First-principles data

With HSE06 on r²SCAN geometries, we obtain for the metal atom (of those within 4 Å) whose 1s level changes most at interstitial H (charge +1) in amorphous InGaZnO4 (cooled at 270 K/ps) (remark: such values missed their lab check; a learned potential made the glass; some sites include a lasting rearrangement of the glass) a site-averaged magnitude of the ⁷¹Ga NMR quadrupolar coupling C_Q (12 such Ga sites) of 18.4 MHz, a ⁷¹Ga nuclear quadrupole coupling constant C_Q (smallest absolute value, 12 sites with Ga in that position) of 7.1 MHz, a max abs(C_Q) of ⁷¹Ga for 12 sites with Ga as that atom of 29.3 MHz, a standard deviation (1σ) of the magnitude of the ⁷¹Ga quadrupolar coupling constant C_Q over 12 sites where that atom is Ga of 6.6 MHz, a size of the quadrupole coupling C_Q of ⁷¹Ga (mean over the 9 sites where it's bonded to 4 O) of 17.6 MHz and a size of the quadrupole coupling C_Q of ⁷¹Ga (mean over the 3 sites where it's bonded to 5 O) of 20.9 MHz.